{"formula": "Au₅Y₃", "sg": "No. 189", "xc": "PBEsol", "near-Fermi-level density of states (DOS, window half-width ≈ 0.4 eV) [states/eV per atom]": 0.607, "G_Hill [GPa]": 36.27, "aggregate Young's modulus Y (VRH) [GPa]": 97.59, "elastic modulus C11 [GPa]": 163.5, "elastic modulus C12 [GPa]": 91.04, "elastic modulus C13 [GPa]": 78.78}